Calculated properties

When fcc Ir(100) with 7.6 nm⁻² of N, randomly deposited and then annealed (mean value from 2 model surfaces, 118 Å² per periodic surface cell) is calculated with DFT (r2SCAN) (remark: not checked against measurements), the share of surface-reflected electrons that conserve k∥ is 0.26 and the probability of electron reflection into another band is 0.48. We ran HSE06-D3//r²SCAN+rVV10 on pyridine adsorbed on bare Cu2O(111) (non-dissociative adsorption, θ = 0.81 nm⁻²) and found that its adsorption energy (negative if bound) is -1.92 eV. We ran PBEsol ΔSCF on r²SCAN+rVV10 geometries on a surface O atom (bonded to Si, and to C of the adsorbate; 2.2 Å below the adsorbate-free surface's top heavy atom) beside reacted C2H4 (inserted into a surface Si-O bond) on OH-terminated amorphous SiO2 (4.1 OH nm⁻²) (θ = 0.69 nm⁻²) (remark: its lab check passed, but had no case like this; one small patch, and a learned potential made the glass; the surface is metastable, as it has a lower form; other products may be lower) and found that its O 1s core-level binding energy (CLBE, from the surface's pre-adsorption vacuum level, aligned to one measured peak) is 538.12 eV and its O 1s BE shift from the substrate signal is -0.04 eV. We ran r²SCAN+rVV10 on Co(0001) with adsorbed CH2 and no other surface species or termination layer (non-dissociative adsorption, θ = 1.19 nm⁻²) and found that its length of the shortest adsorbate-to-surface C-Co bond is 1.95 Å, its length of the shortest adsorbate-to-surface H-Co bond is 1.76 Å and its largest Δd(C-H) on adsorption is 0.077 Å. We ran rev-vdW-DF2 on adsorbed cyclic CH(SiI)CHCHCHCH on the NiSi(111) surface exposing both Ni and Si and found that its d(Si_ads–Ni_surf), shortest is 2.26 Å, its shortest bond from adsorbate Si to surface Si is 2.40 Å, its d(C_ads–Ni_surf), shortest is 2.09 Å, its d(C_ads–Si_surf), shortest is 1.92 Å, its length of the I–Si bond in the adsorbed state is 2.49 Å and its length of the Si–C bond in the adsorbed state is 1.94 Å. We ran LAK on r²SCAN geometries on an O atom (bonded to 2 In and 2 Zn; 3.58 Å from the defect) at an O vacancy (charge +2; the missing O was bonded to 1 In and 3 Zn; nearest metals Zn at 2.2 Å, Zn at 2.6 Å, In at 2.7 Å, Zn at 2.7 Å and Zn at 3.3 Å) in amorphous In-Ga-Zn oxide (In:Ga:Zn = 3:1:1) (remark: such values missed their lab check; a learned potential made the glass; the sign means little, as η is near 1) and found that its nuclear quadrupole coupling constant C_Q of ¹⁷O is -1.52 MHz. We ran optB88-vdW//rev-vdW-DF2 on RuHCl(CO)3 adsorbed on the (100) facet of RuAl with Al as the terminating layer (remark: the same calculation in rev-vdW-DF2 missed its lab check; some starts fell apart, so it may be short-lived) and found that its ΔE_form, energy zero set by solid Ru and CH4, H2O, HCl and H2 gases is 2.16 eV. When dissociation of adsorbed CH3CCHCCH2 into CH2CCHCCH2* and H* on Al-terminated θ-CuAl2(001) is calculated with harmonic transition-state theory on optB88-vdW//rev-vdW-DF2 (remark: the same calculation in rev-vdW-DF2 missed its lab check on barriers), the base-10 logarithm of the forward reaction rate constant in s⁻¹ at 200 °C is 2.9, the base-10 logarithm of the forward reaction rate constant in s⁻¹ at 300 °C is 4.6, the base-10 logarithm of the forward reaction rate constant in s⁻¹ at 400 °C is 5.7 and the 300 °C reverse rate constant per site at unit coverages, log10(k/s⁻¹) is 8.6. When gaseous Mo(NtBu)Me⁺ (triplet, cation of: (tert-butylimido)(methyl)molybdenum) is calculated with ωB97X-D3(BJ), the Hirshfeld charge on Mo is 0.90 e, the Hirshfeld partial charge of the tert-butylimido (NtBu) ligand is 0.14 e, the Hirshfeld charge of the methyl ligand is -0.04 e, the Mo Hirshfeld spin population is 2.10, the Hirshfeld spin population of the tert-butylimido group is -0.15 and the spin population on the CH₃ ligand from Hirshfeld analysis is 0.06. We ran scalar-relativistic r²SCAN on a single gas-phase pair of neutral Rb and La atoms (lowest state found, positive when the dipole vector (− to +) points toward La) and found that its dipole moment at R = 0.8 Å is 0.55 D, its dipole moment at R = 0.9 Å is 0.77 D, its dipole moment at R = 1 Å is 1.84 D, its dipole moment at R = 1.1 Å is 2.37 D, its dipole moment at R = 1.2 Å is 3.25 D and its dipole moment at R = 1.3 Å is 1.56 D. When Ga2 La1 Pd2 (P4/nmm, #129) (r2SCAN-optimized geometry) is calculated with LAK (remark: a lower, magnetic state may exist), the ρλ along the a axis at constant λ is 9.64 ×10⁻¹⁶ Ω m², the product of bulk resistivity and electron mean free path for current along c, with constant mean free path is 36.4 ×10⁻¹⁶ Ω m² and the ρλ product (constant mean free path, from the direction-averaged conductivity) is 12.8 ×10⁻¹⁶ Ω m². We ran rev-vdW-DF2//r²SCAN+rVV10 on the reaction MoCl5 → MoCl5* (between the inhibitors) at a full inhibitor layer of butanal (bound by butanal → C4H7O* + ½ H2; 5.9 per nm²), less one molecule per cell, on bare Mo(110) surface (surface cell area 1.54 nm²) (remark: not checked against measurements; the adsorbed precursor is ionized, so this holds only at about one per cell; the inhibitors move aside, over an unknown barrier; the top may be a constrained point on the way into the layer) and found that its ΔE‡ (from the adsorbed state) is 0.41 eV. We ran HSE06 on r²SCAN geometries on an In atom (neighbours O at 2.11, 2.12, 2.17, 2.20 and 2.21 Å; nearest metal Ga at 3.10 Å; 4.76 Å from the defect) at an O vacancy holding one H (charge 0; as H on metal; the missing O was bonded to 1 In, 1 Ga and 1 Zn; nearest metals Zn at 2.0 Å, Ga at 2.2 Å, In at 2.2 Å, Ga at 3.0 Å and Zn at 3.5 Å) in a-InGaZnO (In:Ga:Zn = 2:1:1) (remark: not checked against measurements; a learned potential made the glass; the structure isn't a minimum in HSE06; it may ionize in a larger cell; this method's Ga and In couplings were 30 to 70% too small in two measured radicals; the isotropic part lacks core polarization; this form is never the stable one in HSE06) and found that its Fermi contact term for ¹¹⁵In is 148 MHz, its A_min(¹¹⁵In) (hyperfine principal value of smallest magnitude) is 135 MHz, its principal hyperfine parameter Aii of ¹¹⁵In (second largest in magnitude) is 135 MHz and its ¹¹⁵In A-tensor principal value (largest by absolute value) is 172 MHz. We ran DFT (r2SCAN) on an O atom (neighbours Ga at 1.95 Å (which has 4 O), In at 2.12 Å (4 O), In at 2.18 Å (5 O), In at 2.41 Å (4 O); 2.93 Å from the defect) at an O vacancy (charge +1; the missing O was bonded to 2 In and 1 Ga; nearest metals In at 2.1 Å, In at 2.2 Å, Ga at 3.0 Å, In at 3.2 Å and Ga at 3.5 Å) in amorphous InGaZnO4 (a-InGaZnO4) (remark: not checked against measurements; a learned potential made the glass; it may ionize in a larger cell; this form is never the stable one in HSE06) and found that its ¹⁷O isotropic hfcc is -139 MHz, its ¹⁷O hyperfine coupling Axx (smallest-magnitude principal value) is -125 MHz, its intermediate-magnitude principal value of the ¹⁷O hyperfine tensor is -126 MHz and its oxygen-17 principal hyperfine parameter A of largest magnitude is -167 MHz. When the Nb_Hf defect in m-HfO2 (charge state +1) is calculated with hybrid DFT (HSE06), the nearest-neighbor Nb–O distance is 1.92 Å, the k_stretch(Nb–O) for the nearest O is 10.9 eV/Å², the distance between Nb and its 2nd closest neighboring O atom is 1.95 Å, the bond-stretching force constant between niobium and its 2nd closest oxygen atom is 7.2 eV/Å², the Nb–O distance (3rd to 4th nearest O atoms) is 2.05 Å and the Nb–O stretching force constant for the 3rd to 4th nearest O atoms is 4.1 eV/Å². When Y-for-Hf substitution at the (110)-plane 180° ferroelectric domain wall in o-phase (Pca2_1) Hf0.5Zr0.5O2 (with the tetragonal pattern reversed and the polar layers in register, cations ordered in planes that alternate along c, charge -1, defect at (0, 0, 0) of the non-polar parent's cell, one defect per 74 Å² of wall, wall moving with oxygen crossing the cation plane) is calculated with LDA on r²SCAN+rVV10 geometries (remark: not checked against measurements; depends on the cell's width; uncorrected for its images' field, which can attract the wall), the overall barrier to wall passage through the defect, lower-barrier direction is 0.299 eV and the overall energy barrier for the domain wall to pass the defect, harder direction is 0.338 eV. When the gas-phase dissociation TaCl2(OEt) → TaCl2 + OEt is calculated with B2GP-PLYP-D3(BJ)//ωB97X-D3(BJ) (remark: not checked against measurements; a ground state's spin is unsure; a structure keeps a stray imaginary mode), the bond strength (BDE, 0 K) is 5.21 eV. When the C_Al-O_i complex in sapphire (Al2O3) (charge -3, atom: O with 1 C at 1.25 Å and 2 Al at 1.93 to 2.02 Å, part of the defect) is calculated with DFT (r2SCAN), the O Bader charge q (ground state) is -1.38 e and the Δq_Bader(O) relative to the pristine bulk is 0.29 e. We ran r²SCAN+rVV10//PBE0-D3(BJ) on the gas-phase reaction Al(N(CH3)2)(C2H5)2 → Al(N(CH3)2) + CH3CH2CH2CH3 (remark: not checked against measurements) and found that its enthalpy of reaction at 298 K is 112.3 kJ/mol. We ran optB88-vdW//rev-vdW-DF2 on the reaction SiBr4* → SiBr3* + Br* on Si-terminated hexagonal MoSi2(10-11) (remark: not checked against measurements; the surface itself rearranges) and found that its reaction energy with each species adsorbed separately is -1.04 eV. We ran harmonic transition-state theory on RPBE//rev-vdW-DF2 on the reaction Ti(CH3CH(CH3)OH)(CH3CH(CH3)O)(NH)* → Ti(CH3CH(CH3)O)(NH)* + CH3CH(CH3)OH* on N/Ti-terminated TiN(100) and found that its base-10 logarithm of the forward reaction rate constant in s⁻¹ at 200 °C is 8.6, its base-10 logarithm of the forward reaction rate constant in s⁻¹ at 300 °C is 9.2 and its base-10 logarithm of the forward reaction rate constant in s⁻¹ at 400 °C is 9.7. We ran PBE0-D3(BJ)/SMD//B3LYP-D4 on Si-N bond breaking by HF2⁻ (aqueous, SiO_xN_y cluster model Si(OSiH3)3-NHSiH3) (extra explicit waters: 3, etchant: 1 M, mechanism: associative) (remark: this method missed its lab check; ωB97M-V's Si-N barriers are far below those from measured etch rates) and found that its ΔG‡(25 °C, largest rise from reactants or any earlier minimum) is 54.5 kJ/mol and its lg(k/s⁻¹) per bond from Eyring theory at 25 °C and c(etchant) = 1 mol/L is 3.3. We ran DFT (LDA) on polar orthorhombic (Pca21) ZrO2 with Ba on 3.12% of the cation sites and compensating vacancies on 1.56% of the O sites (clamped to the polar phase's (111) plane at -2% biaxial strain, in its own lowest orientation, one quasi-random Zr31BaO63 cell) (remark: not checked against measurements) and found that its ΔE vs. polar Pca21 film is 0.0 meV per formula unit. We ran HSE06-D3(BJ)//r²SCAN+rVV10 on the etch step CH3Cl(g) → CH3 (on 1 O) + Cl (on 2 Zn) (CH3Cl breaking its C-Cl bond) on bare WZ ZnO (10-10) surface (cell area 1.34 nm²) (remark: not checked against measurements) and found that its intrinsic activation barrier (referenced to the adsorbed reactants) is 1.39 eV, its ΔETS vs. isolated reactants is 0.65 eV and its reverse barrier is 2.24 eV.